Formula & Symmetry & Functional & Result \\
\hline
HeFe$_{2}$F$_{6}$ & #225 & r²SCAN+U & theoretical direct band gap 4.29 eV \\
Co7O8 & I-4m2 & r²SCAN+U & largest atom-resolved magnetic moment 2.72 Bohr magnetons; saturation magnetisation μ_0M_s 0.44 T; energy of the lowest non-ferromagnetic order relative to the ferromagnetic state -110 meV per magnetic atom \\
UFeSi & Pnma & GGA-PBE & largest atom-resolved magnetic moment 1.11 Bohr magnetons; saturation magnetisation μ_0M_s 0.27 T; magnitude of the spin polarization at the Fermi level 45 %; energy of the lowest non-ferromagnetic order relative to the ferromagnetic state 20 meV per magnetic atom \\
Rb$_{2}$CuBr$_{6}$ & #15 & r²SCAN & atomic volume 38.0 Å³/atom \\